Relaxed structures from a DFT study of N on O's site near the interface of SiO2 on Si(001)

They can include metastable forms and reference structures, such as a clean host or a free molecule. Learned potentials proposed many of the starting structures, and made any amorphous part.

A periodic cell (H6NO85Si166, net moment 1 μB), relaxed in r2SCAN:
258
Lattice="12.1738 0 0 0 12.1738 0 -0.3008 0.1299 29.8115" pbc="T T T"
O 0.961 8.316 0.008
O 5.977 6.114 0.095
Si 9.282 11.251 0.123
Si 2.453 8.936 0.424
O 10.297 10.055 0.505
Si 4.493 5.614 0.643
Si 11.724 7.666 0.639
Si 7.004 10.603 0.597
Si 2.56 0.792 0.689
N 4.318 0.914 0.691
Si 5.477 2.169 0.662
Si 11.952 3.862 0.739
Si 7.464 6.659 0.669
Si 9.582 3.281 0.89
O 9.846 0.304 0.996
Si 5.713 0.055 1.741
Si 3.505 7.35 1.849
Si 2.271 10.89 1.778
Si 1.173 2.349 1.925
Si 7.161 8.626 1.937
Si 10.843 9.402 1.93
Si 8.42 4.979 2.013
Si 12.107 5.842 1.979
Si 4.821 3.833 2.101
Si 9.585 1.378 2.211
Si 0.436 10.377 3.193
Si 7.634 0.658 3.313
Si 2.921 3.116 3.316
Si 1.752 6.622 3.269
Si 5.315 7.999 3.263
Si 8.993 9.082 3.348
Si 4.085 11.456 3.265
Si 11.559 1.752 3.414
Si 6.666 4.306 3.425
Si 10.247 5.543 3.383
Si 3.523 1.196 4.587
Si 1.09 8.521 4.561
Si 8.372 10.978 4.633
Si 7.175 2.442 4.747
Si 10.869 3.652 4.674
Si 2.361 4.895 4.727
Si 5.987 6.176 4.665
Si 4.737 9.74 4.708
Si 12.081 12.1 4.728
Si 9.627 7.325 4.763
Si 1.741 0.599 6.026
Si 5.318 1.82 6.025
Si 9.041 3.042 6.047
Si 0.504 4.286 6.042
Si 11.491 7.95 6.032
Si 2.889 9.12 6.008
Si 6.586 10.352 6.039
Si 10.205 11.554 6.03
Si 4.189 5.514 6.05
Si 7.789 6.724 6.08
Si 9.641 1.219 7.396
Si 1.116 2.443 7.378
Si 4.76 3.659 7.389
Si 8.41 4.871 7.404
Si 12.078 6.112 7.395
Si 3.541 7.325 7.402
Si 7.198 8.546 7.432
Si 10.843 9.751 7.409
Si 2.33 10.955 7.389
Si 5.967 12.184 7.391
Si 7.803 0.628 8.744
Si 11.466 1.845 8.748
Si 2.935 3.064 8.745
Si 10.248 5.497 8.749
Si 6.584 4.255 8.762
Si 1.725 6.701 8.762
Si 5.37 7.926 8.777
Si 9.031 9.132 8.789
Si 0.498 10.384 8.757
Si 4.149 11.562 8.754
Si 3.542 1.234 10.1
Si 7.216 2.447 10.124
Si 10.877 3.678 10.115
Si 2.352 4.88 10.124
Si 5.973 6.079 10.138
Si 9.624 7.286 10.14
Si 1.1 8.537 10.094
Si 4.766 9.755 10.123
Si 8.42 10.988 10.111
Si -0.097 12.216 10.122
Si 2.927 9.127 11.447
Si 1.726 0.649 11.488
Si 5.374 1.835 11.454
Si 9.046 3.092 11.477
Si 0.548 4.261 11.484
Si 4.154 5.483 11.525
Si 7.801 6.666 11.515
Si 11.463 7.912 11.466
Si 6.593 10.386 11.469
Si 10.243 11.615 11.467
Si 9.67 1.288 12.832
Si -0.045 6.09 12.82
Si 7.174 8.538 12.795
Si 10.819 9.755 12.777
Si 2.316 10.951 12.776
Si 5.981 12.214 12.835
Si 1.171 2.47 12.903
Si 4.795 3.629 12.857
Si 8.435 4.856 12.928
Si 3.518 7.338 12.859
Si 8.977 9.185 14.128
Si 0.486 10.317 14.103
Si 4.126 11.542 14.139
Si 7.818 0.739 14.165
Si 11.485 1.892 14.227
Si 10.346 5.502 14.2
Si 5.361 7.969 14.174
Si 3.04 3.002 14.294
Si 6.568 4.219 14.287
Si 1.726 6.688 14.26
Si 9.71 7.393 15.45
Si 8.361 11.058 15.44
Si -0.108 12.146 15.439
Si 5.971 6.158 15.503
Si 3.584 1.093 15.636
Si 2.503 4.884 15.608
Si 1.041 8.538 15.571
Si 4.763 9.774 15.56
Si 10.923 3.705 15.652
Si 7.148 2.386 15.751
Si 7.937 6.583 16.672
Si 10.267 11.43 16.735
Si 1.773 0.1 16.825
Si 2.821 9.346 16.832
Si 6.435 10.922 16.781
Si 8.887 3.546 16.896
Si 0.69 4.317 16.941
Si 11.241 8.456 16.901
Si 5.54 1.045 16.998
Si 4.302 5.567 17.029
O 8.286 5.055 17.15
O 10.717 9.949 17.272
O 2.315 10.815 17.34
O 0.412 5.779 17.605
H 4.791 4.344 17.735
H 10.014 0.142 17.903
O 7.841 7.613 17.936
O 1.282 0.768 18.227
O 1.068 3.355 18.209
O 3.06 8.417 18.177
O 6.889 10.158 18.177
O 9.236 3.087 18.431
O 11.343 7.836 18.41
Si 4.143 7.299 18.665
Si 11.72 6.337 18.848
Si 7.026 8.68 18.829
O 10.385 5.452 18.986
O 5.53 8.085 18.977
Si 1.613 2.099 19.066
Si 4.641 1.348 19.205
O 3.226 2.19 19.26
Si 9.68 4.135 19.596
O 4.368 12.017 19.794
O 3.716 6.715 20.145
O 5.678 2.128 20.183
O 0.431 6.322 20.179
O 7.831 8.838 20.218
O 8.406 4.632 20.427
O 0.819 1.992 20.474
O 10.774 3.404 20.496
H 2.173 10.995 20.57
O 6.078 5.741 20.78
Si 3.499 11.389 21.038
O 8.066 1.538 21.14
H 2.461 7.935 21.07
O 8.68 11.193 21.125
O 10.63 0.862 21.152
Si 11.561 2.199 21.196
Si 4.713 6.358 21.397
Si 6.587 2.057 21.52
Si 7.278 4.948 21.513
Si 8.133 9.727 21.537
Si 9.145 0.458 21.678
Si 0.578 6.955 21.655
O 1.772 8.036 21.737
O 4.251 10.111 21.683
O 11.379 7.699 22.047
O 6.72 3.553 22.126
O 3.376 0.367 22.175
O 5.066 7.7 22.212
O 4.027 5.23 22.326
O 6.753 9.801 22.365
O 9.26 9.097 22.486
O 5.897 1.086 22.628
O 0.807 5.692 22.642
Si 5.254 9.257 22.607
O 11.786 2.667 22.729
O 7.804 5.887 22.725
Si 4.368 1.126 23.193
O 3.918 2.672 23.194
O 10 4.622 23.17
Si 10.442 8.292 23.204
O 9.111 0.503 23.299
Si 3.895 4.224 23.59
Si 11.007 3.549 23.841
Si 8.987 5.709 23.816
O 9.772 7.092 24.068
Si 1.1 5.32 24.178
O 11.323 9.196 24.227
O 4.979 9.429 24.204
O 2.472 4.501 24.292
O 11.357 0.336 24.593
O 4.294 0.389 24.64
Si 9.88 0.978 24.632
O 10.077 2.578 24.736
O -0.082 4.35 24.734
O 5.061 4.507 24.684
O 1.179 6.683 25.028
O 1.727 12.012 25.003
O 4.837 7.049 25.136
O 8.412 5.194 25.221
Si 5.441 8.511 25.463
O 7.069 8.502 25.609
Si 0.279 12.169 25.714
Si 3.149 12.276 25.747
Si 11.196 9.391 25.841
O 9.07 0.505 25.925
Si 4.971 5.616 25.861
O 9.599 9.452 26.083
O -0.214 10.743 26.344
Si 1.131 7.386 26.48
O 2.259 8.547 26.524
O 11.864 8.127 26.625
Si 8.082 9.293 26.606
O 3.043 1.451 26.651
Si 7.799 5.107 26.701
O 0.442 1.243 26.776
O 3.698 5.275 26.773
O 6.303 5.712 26.758
O 7.448 10.78 26.769
O 3.341 11.026 26.755
O 4.818 8.97 26.892
O 7.604 3.554 27.083
Si 8.261 12.117 27.182
Si 3.33 9.495 27.279
Si 1.751 1.919 27.517
O 1.826 3.549 27.64
O 1.395 6.21 27.587
O 8.749 5.918 27.735
O 7.257 1.066 27.762
Si 2.504 5.028 27.818
O 8.184 8.515 28.019
Si 7.359 2.575 28.332
O 9.277 11.709 28.369
Si 8.742 7.185 28.779
O 3.013 9.399 28.869
O 1.77 1.226 28.971
O 5.949 2.824 29.125
H -0.155 4.254 29.135
H 6.039 10.363 29.129
O 8.615 2.819 29.309
O 3.176 5.19 29.285
O 10.274 7.426 29.312

A periodic cell (H6NO85Si166, net moment 1 μB), relaxed in r2SCAN:
258
Lattice="12.1738 0 0 0 12.1738 0 -0.3008 0.1299 29.8115" pbc="T T T"
O 5.978 5.996 0.084
Si 9.334 11.235 0.118
Si 2.628 1.267 0.388
Si 2.474 8.848 0.393
O 10.377 10.054 0.476
Si 5.074 1.839 0.633
Si 4.485 5.465 0.599
Si 11.723 7.635 0.62
Si 7.078 10.542 0.621
Si 11.881 3.86 0.689
Si 7.452 6.587 0.651
N 2.03 11.934 0.677
Si 9.508 3.252 0.885
O 9.864 0.27 1.034
Si 3.527 7.238 1.806
Si 2.334 10.763 1.827
Si 6.012 0.045 1.893
Si 1.138 2.445 1.939
Si 7.175 8.553 1.921
Si 10.876 9.38 1.911
Si 8.406 4.947 2.037
Si 12.087 5.812 1.973
Si 4.793 3.656 2.054
Si 9.643 1.371 2.223
Si 1.758 6.574 3.25
Si 5.311 7.952 3.237
Si 0.469 10.285 3.226
Si 4.166 11.467 3.219
Si 9.015 9.041 3.321
Si 7.751 0.657 3.392
Si 11.594 1.733 3.425
Si 2.915 3.108 3.35
Si 6.625 4.233 3.387
Si 10.243 5.504 3.391
Si 3.53 1.164 4.578
Si 5.979 6.124 4.635
Si 1.108 8.452 4.583
Si 8.414 10.927 4.642
Si 10.879 3.624 4.69
Si 2.356 4.882 4.749
Si 4.768 9.727 4.674
Si 12.117 12.055 4.713
Si 7.186 2.438 4.777
Si 9.643 7.298 4.76
Si 1.76 0.561 6.026
Si 5.319 1.796 6.025
Si 11.502 7.904 6.046
Si 2.921 9.099 5.99
Si 6.606 10.313 6.032
Si 10.238 11.519 6.028
Si 9.054 3.024 6.068
Si 0.507 4.261 6.06
Si 4.198 5.492 6.053
Si 7.79 6.685 6.055
Si 9.656 1.186 7.395
Si 1.13 2.409 7.376
Si 4.768 3.635 7.391
Si 8.421 4.855 7.41
Si 12.083 6.081 7.416
Si 3.561 7.31 7.399
Si 7.211 8.508 7.423
Si 10.866 9.72 7.411
Si 2.346 10.919 7.387
Si 5.978 12.153 7.381
Si 7.812 0.6 8.737
Si 11.479 1.817 8.748
Si 2.945 3.04 8.746
Si 6.594 4.234 8.763
Si 10.252 5.475 8.764
Si 1.742 6.684 8.761
Si 5.386 7.902 8.779
Si 9.043 9.104 8.782
Si 0.515 10.356 8.759
Si 4.162 11.536 8.751
Si 3.553 1.21 10.098
Si 7.227 2.422 10.12
Si 10.885 3.651 10.118
Si 2.363 4.86 10.123
Si 5.983 6.057 10.14
Si 9.634 7.268 10.148
Si 1.111 8.513 10.098
Si 4.779 9.733 10.123
Si 8.429 10.962 10.106
Si -0.084 12.191 10.122
Si 2.937 9.109 11.447
Si 1.735 0.631 11.489
Si 5.383 1.815 11.451
Si 9.053 3.069 11.478
Si 0.556 4.244 11.482
Si 4.162 5.464 11.527
Si 7.808 6.65 11.517
Si 11.473 7.894 11.472
Si 6.603 10.367 11.468
Si 10.252 11.596 11.464
Si 9.679 1.269 12.834
Si -0.039 6.071 12.823
Si 7.181 8.521 12.797
Si 10.827 9.74 12.78
Si 2.324 10.933 12.776
Si 5.99 12.197 12.834
Si 1.177 2.456 12.903
Si 4.802 3.61 12.856
Si 8.441 4.838 12.926
Si 3.525 7.322 12.859
Si 8.983 9.173 14.129
Si 0.493 10.307 14.106
Si 4.133 11.529 14.137
Si 7.825 0.725 14.164
Si 11.49 1.885 14.233
Si 10.348 5.487 14.2
Si 5.364 7.958 14.174
Si 3.044 2.991 14.294
Si 6.573 4.205 14.285
Si 1.732 6.675 14.26
Si 9.717 7.38 15.448
Si 8.364 11.045 15.442
Si -0.1 12.139 15.443
Si 5.973 6.146 15.498
Si 3.587 1.081 15.631
Si 2.509 4.875 15.612
Si 1.047 8.526 15.571
Si 4.769 9.764 15.561
Si 7.155 2.375 15.748
Si 10.921 3.7 15.662
Si 7.937 6.576 16.663
Si 10.271 11.422 16.733
Si 1.78 0.092 16.83
Si 2.826 9.337 16.832
Si 6.437 10.915 16.783
Si 8.882 3.538 16.909
Si 0.689 4.323 16.942
Si 11.246 8.447 16.898
Si 5.543 1.042 16.988
Si 4.308 5.561 17.033
O 8.275 5.047 17.146
O 10.722 9.94 17.267
O 2.317 10.804 17.34
O 0.437 5.782 17.627
H 4.801 4.338 17.737
H 10.02 0.133 17.902
O 7.841 7.613 17.92
O 1.3 0.762 18.235
O 1.046 3.344 18.2
O 3.067 8.411 18.178
O 6.888 10.156 18.182
O 11.347 7.834 18.41
O 9.207 3.092 18.454
Si 4.148 7.295 18.67
Si 7.034 8.674 18.825
Si 11.716 6.335 18.853
O 10.381 5.444 18.95
O 5.539 8.078 18.982
Si 1.614 2.105 19.062
Si 4.637 1.375 19.184
O 3.227 2.225 19.24
Si 9.676 4.148 19.603
O 4.343 12.05 19.774
O 3.719 6.714 20.149
O 5.679 2.151 20.159
O 0.379 6.319 20.214
O 7.861 8.826 20.204
O 0.826 2.005 20.474
O 10.779 3.421 20.495
O 8.431 4.679 20.459
H 2.114 11.104 20.558
O 6.097 5.772 20.813
Si 3.453 11.455 21.019
O 8.06 1.507 21.092
H 2.394 7.987 21.084
O 8.757 11.168 21.122
O 10.64 0.884 21.16
Si 11.57 2.22 21.199
Si 4.722 6.393 21.405
Si 6.596 2.057 21.489
Si 7.289 4.962 21.542
Si 8.128 9.731 21.52
O 4.171 10.148 21.645
Si 9.155 0.458 21.663
Si 0.522 6.975 21.681
O 1.684 8.094 21.726
O 6.743 3.545 22.11
O 11.305 7.679 22.092
O 3.367 0.437 22.156
O 5.056 7.766 22.18
O 4.045 5.274 22.35
O 6.704 9.897 22.251
O 9.162 9.053 22.542
Si 5.222 9.332 22.546
O 5.898 1.095 22.598
O 11.8 2.693 22.729
O 0.806 5.734 22.678
O 7.784 5.862 22.797
Si 4.38 1.162 23.182
O 3.957 2.716 23.231
O 10.007 4.638 23.189
O 9.076 0.531 23.282
Si 10.373 8.278 23.253
Si 3.909 4.271 23.615
Si 11.016 3.56 23.849
Si 8.973 5.678 23.881
O 9.728 7.081 24.15
O 4.986 9.551 24.142
Si 1.098 5.351 24.212
O 11.264 9.226 24.23
O 2.482 4.546 24.304
O 11.348 0.349 24.515
O 4.311 0.392 24.612
Si 9.867 0.984 24.61
O 10.081 2.581 24.734
O -0.076 4.359 24.746
O 5.065 4.581 24.714
O 4.897 7.162 25.009
O 1.739 12.033 24.971
O 1.16 6.707 25.076
O 8.431 5.075 25.274
Si 5.452 8.628 25.392
O 7.075 8.605 25.554
Si 0.281 12.243 25.645
Si 3.15 0.171 25.719
Si 5.017 5.773 25.807
Si 11.181 9.479 25.84
O 9.074 0.492 25.91
O 9.594 9.531 26.118
O -0.228 10.841 26.318
O 2.237 8.711 26.415
O 3.033 1.594 26.5
Si 1.137 7.52 26.471
O 0.445 1.396 26.618
O 11.862 8.231 26.631
Si 8.078 9.315 26.614
Si 7.755 5.086 26.738
O 6.355 5.884 26.691
O 3.749 5.587 26.758
O 4.8 9.064 26.816
O 7.444 10.789 26.842
O 3.34 11.156 26.809
Si 1.73 2.232 27.23
O 7.336 3.604 27.217
O 1.786 3.862 27.155
Si 3.32 9.587 27.244
Si 8.263 12.139 27.187
O 7.216 1.063 27.716
Si 2.522 5.207 27.713
O 1.458 6.445 27.655
O 8.763 5.841 27.763
O 8.172 8.448 27.975
Si 7.144 2.522 28.401
O 9.293 11.774 28.38
O 1.787 1.966 28.795
Si 8.734 7.137 28.768
O 3.002 9.368 28.827
H -0.147 4.237 29.104
O 5.708 2.547 29.175
O 3.165 5.093 29.205
H 6.016 10.424 29.18
O 10.262 7.4 29.305
O 8.392 2.78 29.393
O 0.663 8.397 29.807

A periodic cell (H6NO85Si166, charge +1), relaxed in r2SCAN:
258
Lattice="12.1738 0 0 0 12.1738 0 -0.3008 0.1299 29.8115" pbc="T T T"
O 0.969 8.319 -0.002
O 5.986 6.093 0.087
Si 9.284 11.228 0.104
Si 2.464 8.929 0.404
O 10.31 10.046 0.489
Si 4.493 5.64 0.63
Si 11.734 7.662 0.625
Si 7.01 10.541 0.575
Si 2.666 0.786 0.748
Si 5.373 2.331 0.671
Si 12.006 3.869 0.727
Si 7.478 6.642 0.652
N 4.498 0.9 0.804
Si 9.646 3.287 0.861
O 9.809 0.283 0.998
Si 3.505 7.358 1.85
Si 2.294 10.871 1.78
Si 5.687 12.071 1.82
Si 1.206 2.344 1.926
Si 7.17 8.59 1.936
Si 10.852 9.398 1.917
Si 8.449 4.968 1.986
Si 12.123 5.845 1.975
Si 9.593 1.391 2.183
Si 4.79 3.91 2.176
Si 0.435 10.385 3.188
Si 7.589 0.741 3.256
Si 1.755 6.626 3.273
Si 5.317 7.993 3.264
Si 8.996 9.086 3.332
Si 4.045 11.4 3.338
Si 11.564 1.749 3.405
Si 2.905 3.114 3.359
Si 6.706 4.324 3.43
Si 10.256 5.55 3.372
Si 3.518 1.188 4.611
Si 1.087 8.524 4.559
Si 8.323 10.998 4.572
Si 10.87 3.656 4.663
Si 2.352 4.908 4.748
Si 5.986 6.181 4.67
Si 12.074 12.102 4.724
Si 7.153 2.461 4.762
Si 9.624 7.33 4.755
Si 4.726 9.694 4.75
Si 1.726 0.595 6.038
Si 5.308 1.821 6.044
Si 9.042 3.045 6.041
Si 0.492 4.288 6.049
Si 11.483 7.954 6.026
Si 2.868 9.103 6.032
Si 6.581 10.359 6.036
Si 10.168 11.571 5.992
Si 4.189 5.513 6.059
Si 7.792 6.728 6.079
Si 9.631 1.22 7.391
Si 1.107 2.445 7.384
Si 4.752 3.661 7.402
Si 8.405 4.872 7.401
Si 12.068 6.118 7.397
Si 3.533 7.316 7.419
Si 7.198 8.551 7.43
Si 10.817 9.762 7.384
Si 2.32 10.952 7.397
Si 5.962 12.182 7.399
Si 7.799 0.63 8.746
Si 11.456 1.843 8.748
Si 0.474 10.389 8.746
Si 2.925 3.064 8.753
Si 6.582 4.257 8.766
Si 10.24 5.498 8.75
Si 1.714 6.696 8.771
Si 5.367 7.931 8.778
Si 9.026 9.136 8.788
Si 4.14 11.562 8.759
Si 3.535 1.234 10.104
Si 7.212 2.448 10.127
Si 10.869 3.678 10.115
Si 2.342 4.878 10.133
Si 5.97 6.083 10.138
Si 9.617 7.288 10.14
Si 1.084 8.54 10.087
Si 4.759 9.756 10.127
Si 8.414 10.989 10.113
Si 12.067 12.216 10.122
Si 2.914 9.129 11.442
Si 1.717 0.648 11.489
Si 5.368 1.835 11.455
Si 9.04 3.092 11.48
Si 0.538 4.257 11.488
Si 4.149 5.485 11.525
Si 7.796 6.669 11.516
Si 11.456 7.912 11.467
Si 6.587 10.387 11.47
Si 10.236 11.616 11.47
Si 9.666 1.289 12.835
Si -0.052 6.09 12.821
Si 7.169 8.54 12.796
Si 10.813 9.755 12.78
Si 2.308 10.951 12.777
Si 5.976 12.215 12.836
Si 1.164 2.469 12.906
Si 4.791 3.631 12.857
Si 8.43 4.857 12.93
Si 3.509 7.341 12.856
Si 8.972 9.186 14.13
Si 0.48 10.318 14.107
Si 4.12 11.542 14.137
Si 7.813 0.74 14.165
Si 11.479 1.892 14.233
Si 10.341 5.502 14.202
Si 5.353 7.971 14.171
Si 3.035 3.002 14.293
Si 6.563 4.22 14.288
Si 1.72 6.689 14.259
Si 9.707 7.394 15.45
Si 8.358 11.059 15.44
Si -0.111 12.147 15.445
Si 5.966 6.16 15.5
Si 3.581 1.094 15.633
Si 2.502 4.887 15.606
Si 1.037 8.537 15.573
Si 4.759 9.775 15.558
Si 10.921 3.707 15.657
Si 7.146 2.388 15.75
Si 7.932 6.585 16.671
Si 10.262 11.431 16.739
Si 1.773 0.101 16.829
Si 2.818 9.345 16.834
Si 6.431 10.923 16.779
Si 8.883 3.548 16.9
Si 0.693 4.319 16.942
Si 11.236 8.455 16.903
Si 5.539 1.046 16.991
Si 4.3 5.569 17.029
O 8.28 5.056 17.147
O 10.711 9.948 17.271
O 2.312 10.814 17.337
O 0.415 5.782 17.604
H 4.79 4.342 17.727
H 10.008 0.142 17.907
O 7.837 7.617 17.931
O 1.293 0.773 18.231
O 1.08 3.357 18.206
O 3.059 8.416 18.177
O 6.883 10.16 18.174
O 9.232 3.088 18.434
O 11.341 7.835 18.41
Si 4.142 7.299 18.668
Si 11.721 6.337 18.849
Si 7.024 8.683 18.827
O 10.389 5.448 18.983
O 5.529 8.086 18.979
Si 1.628 2.105 19.068
Si 4.652 1.347 19.2
O 3.242 2.196 19.261
Si 9.685 4.133 19.599
O 4.372 12.014 19.781
O 3.718 6.712 20.147
O 5.705 2.114 20.171
O 0.433 6.325 20.18
O 7.835 8.841 20.213
O 8.416 4.634 20.437
O 0.836 2.002 20.477
O 10.781 3.4 20.494
H 2.177 10.993 20.561
O 6.085 5.744 20.782
Si 3.503 11.388 21.025
O 10.652 0.854 21.141
H 2.457 7.953 21.081
O 8.693 11.192 21.13
O 8.094 1.542 21.159
Si 11.573 2.197 21.191
Si 4.718 6.357 21.396
Si 6.606 2.052 21.514
Si 7.281 4.946 21.515
Si 8.141 9.726 21.534
Si 9.172 0.452 21.68
Si 0.584 6.948 21.659
O 1.766 8.041 21.746
O 4.256 10.111 21.674
O 6.721 3.549 22.122
O 11.379 7.672 22.069
O 3.383 0.369 22.16
O 5.068 7.701 22.213
O 4.038 5.226 22.328
O 6.761 9.801 22.361
O 9.265 9.09 22.483
O 5.912 1.077 22.617
O 0.833 5.681 22.637
Si 5.259 9.26 22.597
O 11.785 2.658 22.729
O 7.802 5.877 22.737
Si 4.384 1.118 23.177
O 3.936 2.664 23.202
O 10.02 4.638 23.168
Si 10.44 8.284 23.211
O 9.165 0.487 23.304
Si 3.912 4.218 23.588
Si 11.016 3.554 23.835
Si 8.992 5.707 23.818
O 9.757 7.098 24.088
Si 1.119 5.31 24.173
O 11.322 9.193 24.233
O 4.985 9.437 24.196
O 2.494 4.495 24.303
O 4.314 0.364 24.618
Si 9.895 0.993 24.645
O 11.379 0.374 24.678
O 10.073 2.596 24.736
O -0.064 4.342 24.731
O 5.079 4.506 24.685
O 1.195 6.672 25.028
O 1.738 12.022 25.021
O 4.837 7.055 25.124
O 8.427 5.166 25.225
Si 5.448 8.515 25.447
O 7.077 8.503 25.6
Si 3.177 12.273 25.732
Si 4.985 5.625 25.847
Si 11.206 9.382 25.845
Si 0.308 12.159 25.77
O 9.048 0.531 25.924
O 9.609 9.462 26.1
O -0.191 10.722 26.365
Si 1.139 7.38 26.473
O 2.262 8.548 26.524
O 3.103 1.46 26.627
O 11.869 8.111 26.625
Si 8.087 9.291 26.598
Si 7.8 5.109 26.695
O 6.317 5.739 26.746
O 3.727 5.28 26.782
O 7.446 10.777 26.774
O 3.355 11.032 26.759
O 0.514 1.182 26.893
O 4.828 8.969 26.883
O 7.556 3.565 27.11
Si 8.26 12.113 27.174
Si 3.341 9.495 27.264
Si 1.84 1.91 27.537
O 1.861 3.542 27.641
O 1.414 6.21 27.59
O 8.759 5.905 27.735
O 7.264 1.06 27.788
Si 2.523 5.029 27.808
O 8.184 8.509 28.014
Si 7.426 2.563 28.346
O 9.282 11.704 28.359
Si 8.752 7.18 28.764
O 3.031 9.4 28.862
O 2.015 1.268 29.013
H -0.102 4.263 29.124
H 5.997 10.34 29.124
O 6.075 2.781 29.276
O 8.718 2.819 29.262
O 3.192 5.172 29.288
O 10.281 7.421 29.306
